PBE run on In4Ga6ScAlN12 (space group Cm) finished: In₂Ga₃AlN₆–In₂Ga₃ScN₆ mixing energy (Pm endmembers as reference) = 1.135 meV per atom